With rev-vdW-DF2, we obtain for the surface reaction SiClF* → SiCl* + F* on the Si-terminated MnP-type RhSi(011) surface (axes b < a < c) (remark: not checked against measurements) a reaction energy relative to isolated adsorbed species, without coadsorbate interactions of 0.04 eV.
Calculations on B on P's site in zinc-blende GaP (F-43m) (charge -2, no free-carrier scattering, 1e20 defects/cm³, 300 K, relaxation-time approximation) with HSE06 (partly with r2SCAN force constants) + T-matrix and Boltzmann transport (remark: the same calculation in r2SCAN missed its lab check on dopants that give free carriers; the defect's scattering is probably a little low) yield a 50% accumulation frequency of the lattice thermal conductivity of 1.9 THz and a phonon mean free path at 50% cumulative thermal conductivity of 900 nm.
With r²SCAN, we obtain for an In atom (neighbours O at 2.07, 2.13, 2.19, 2.20, 2.20 and 2.45 Å; nearest metal Zn at 2.93 Å; 4.3 Å from the defect) at interstitial H (charge 0; as H on metal; nearest metals Zn at 1.8 Å, Zn at 2.0 Å, In at 2.3 Å, Ga at 2.7 Å and Ga at 3.1 Å) in amorphous InGaZnO4 (cooled at 270 K/ps) (remark: a learned potential made the glass; this form is never the stable one in HSE06) a s-orbital spin population in the atom's PAW sphere of -0.002 electrons, a p-orbital spin population in the atom's PAW sphere of 0.000 electrons and an on-site d spin population (PAW sphere) of 0.003 electrons.
Calculations on a C atom (bonded to 3 C and Ru; one of 2 alike) of gaseous bis(ethylcyclopentadienyl)ruthenium (Ru(EtCp)2) (isolated gas-phase molecule) with r2SCAN ΔSCF on r2SCAN+rVV10 geometries (remark: its lab check passed, but lacked some of these elements) yield an EB(C 1s) (E_vac = 0, calibrated to one experimental line) of 289.95 eV, a C 1s BE shift from C with 4 bonded H neighbors in CH4 vapor of -0.89 eV, an initial-state contribution to the C 1s core-level shift relative to C bonded to 4 H in gas-phase CH4 of 0.99 eV and a final-state contribution to the C 1s core-level shift relative to C bonded to 4 H in gas-phase CH4 of -1.88 eV.
With r2SCAN with HSE06 band edges, we obtain for interstitial Pt in rutile SnO2 (P42/mnm) (in the growth that favours it most, with chemical potentials relative to the elements of 0 eV for Pt) (remark: a lower state may be missing; an unsure finite-size correction; not checked against measurements) a defect formation energy at the valence band maximum (q = +4) of -2.73 eV and a defect formation energy at the valence band maximum (q = +3) of -1.22 eV.
Calculations on a defect pair of a Ge dopant on an Al site and a vacant Al site in α-Al2O3 (R-3c, rhombohedral) (charge 0, spin 1, about C1 symmetry, nucleus: Al with 6 O at 1.79 to 2.04 Å, 1.94 Å from the atom with the most spin, mean of 2 alike) with DD-PBE0 on HSE06 geometries (remark: the ground state is unsure) yield a quadrupole coupling constant CQ(²⁷Al) of -2.97 MHz and a site spin magnetisation (Voronoi-cell integration) of -0.006 electrons.
With a collision-limit estimate on CCSD(T)//PBE0-D3(BJ), we obtain for the gas-phase reaction TeH(SMe) → TeH + SMe (remark: not checked against measurements; spin-orbit coupling is treated only roughly) a common logarithm of an upper bound on the high-pressure-limit rate constant in s⁻¹ at 200 °C of -5.3, a common logarithm of an upper bound on the high-pressure-limit rate constant in s⁻¹ at 300 °C of -1.5 and a common logarithm of an upper bound on the high-pressure-limit rate constant in s⁻¹ at 400 °C of 1.2.
Calculations on Al substituting for Si at the (112)[1-10] symmetric tilt grain boundary in C11b MoSi2 (one solute atom per 0.82 nm²) with r²SCAN (remark: not checked against measurements) yield an E_seg at the most stable segregation site, relative to a substitutional site in bulk MoSi2 (negative if bound) of -0.10 eV.
Calculations on wurtzite-structure AlN with 16.7% of its cation sites occupied by Nd (fully relaxed, single Al40Nd8N48 SQS, single domain) with GGA-PBEsol (remark: the same calculation in r2SCAN+rVV10 missed its lab check) yield a piezoelectric charge constant d33 of 8.0 pm/V, a piezoelectric charge constant d31 of -3.7 pm/V, a piezoelectric charge constant d15 of -6.3 pm/V and an effective piezoelectric coefficient d33,f of a clamped film along c of 5.16 pm/V.
With PBEsol ΔSCF on r2SCAN+rVV10 geometries, we obtain for a surface Ru atom (bonded to 6 Al and 4 Ru, and to Cl of the adsorbate; 0.1 Å above the adsorbate-free surface's top heavy atom; one of 2 alike) beside intact adsorbed SiHCl3 on clean (110) surface of RuAl (areal coverage of 1.00 per square nanometer) (remark: its lab check passed, but had no case like this; at best metastable, as a reacted form is lower) a Ru 3d5/2 binding energy shift relative to the substrate peak of 0.03 eV.
With r2SCAN on r2SCAN+rVV10 geometries, we obtain for an O atom (bonded to Ru) of intact adsorbed RuO4 on Cu(111) (clean surface) (areal coverage of 1.14 per square nanometer) an O Bader charge (ground state) of -0.65 e.
Calculations on the aqueous oxidation of the Si-Ge bond of SiH2(GeH3)-GeH3 (a cluster model of SiGe) by ClO⁻ (3 further explicit waters, etchant at 1 mol/L, multistep oxidation) with PBE0-D3(BJ)/SMD//B3LYP-D4 (remark: this method missed its lab check; the change with temperature is unreliable; ωB97M-V's barriers for Ge and SiGe are far above those from measured etch rates) yield a log10(k_Eyring/s⁻¹) per bond at 80 °C with 1 mol/L etchant of 3.9.
Calculations on C on N's site in Si2N2O (Cmc21) (in its lowest form at each charge) with HSEsol (remark: not checked against measurements) yield a relaxation volume for q = -1, EF at the VBM of 7.3 Å3, a defect relaxation volume in charge state -1 at EF = E_CBM of -2.1 Å3, a biaxial strain coefficient of the formation energy ((001) plane, tensile strain positive) in charge state -1, Fermi energy at the valence-band maximum of -95 meV/% and a strain derivative of the defect formation energy under uniaxial tension along [100], charge state -1, Fermi level at the VBM of -35 meV/%.
With HSE06 ΔSCF, we obtain for a Si atom (bonded to 4 C at 1.85 to 1.91 Å; 4.8 Å from the defect's centre; 5.8 Å into the 4H-SiC from the interface at the Si face (0001) of 4H-SiC) at interstitial H (charge -1; 2.5 Å into the 4H-SiC from the interface at the Si face (0001) of 4H-SiC) in a stack of nitrided SiO2 on the polar faces of 4H-SiC (remark: atoms' shifts narrowly missed their lab check; one small model of the interface; the frozen core made Si's shifts 12% too large in test molecules) a Si 2p CLS vs. the same atom with the defect absent of -0.38 eV.
Calculations on the gas-phase reaction Os(CO)3 → Os(CO)2 + CO with ωB97M(2)//PBE0-D3(BJ) (remark: this method missed its lab check; spin-orbit coupling is treated only roughly; a ground state's spin is unsure) yield a bond dissociation enthalpy at 298 K of 211.3 kJ/mol.
Calculations on a Ga atom (with a share of the trapped electrons; neighbours O at 1.84, 1.96 and 2.08 Å; nearest metal Zn at 2.41 Å; 2.56 Å from the defect) at interstitial H (charge -1; as a hydroxyl; nearest metals Zn at 2.2 Å, Zn at 2.4 Å, Zn at 2.4 Å, Ga at 2.6 Å and In at 2.9 Å) in amorphous In-Ga-Zn-O (In:Ga:Zn = 1:1:4) with r2SCAN ΔSCF (remark: not checked against measurements; a learned potential made the glass; it may ionize in a larger cell; metals trap two of the electrons, and in HSE06 such forms are almost never as stable as charge +1; without the cell's charged background, about 0.2 eV higher per unit of positive charge) yield a Ga 2p core-level shift (CLS) from the mean Ga binding energy in the pristine film of -0.55 eV.